Computed values

Crystal, Space group, Case, Functional, Remark, Isotropic ⁹¹Zr hyperfine coupling a [MHz]
monoclinic zirconia, P2_1/c, "N atom occupying an O lattice site (N_{O}), charge 0, spin 1/2, on the O site with 3 Zr at a mean 2.09 Å, about C1 symmetry, nucleus: Zr with 6 O at 2.04 to 2.27 Å and 1 N at 2.20 Å, 2.2 Å from the atom with the most spin", DD-PBE0 on HSE06 geometries, this charge is never the stable one; the isotropic part is numerically unsure by about 3 MHz; the isotropic part lacks core polarization, 9.32
HfZrO4, Pc, "Ga on Hf's site, polar orthorhombic phase, Hf and Zr in alternate (001) planes, charge -2, spin 1/2, about C1 symmetry, nucleus: Zr with 7 O at 2.01 to 2.29 Å, 3.46 Å from the atom with the most spin", DD-PBE0 on HSE06 geometries, this charge is never the stable one; the isotropic part is numerically unsure by about 3 MHz; the isotropic part lacks core polarization, -3.89